reaction MnOCl<sub>2</sub>⁺(g, rearranged) → MnCl<sub>2</sub>(g) + O⁺(g) | ωB97M-V//ωB97X-D3(BJ) (remark: not checked against measurements; the double hybrid and the other functionals disagree) | dissociation energy at 0 K: 5.69 eV
formation of GeBrI<sub>2</sub>⁺ by gas-phase elimination of atomic I from the rearranged molecular ion GeBrI<sub>3</sub>⁺ | ωB97M-V//ωB97X-D3(BJ) (remark: not checked against measurements) | dissociation energy at 0 K: 0.75 eV
breakup of the free negative ion GeClBr<sub>3</sub>⁻ into GeBr<sub>3</sub>⁻ and Cl fragments | ωB97M-V//ωB97X-D3(BJ) (remark: not checked against measurements) | dissociation energy at 0 K: 2.00 eV
gas-phase dissociation Rh(C5Me5)(cod)⁺ → Rh(cod)⁺ + C5Me5, cod: 1,5-cyclooctadiene | ωB97M-V//ωB97X-D3(BJ) (remark: not checked against measurements) | dissociation energy at 0 K: 3.91 eV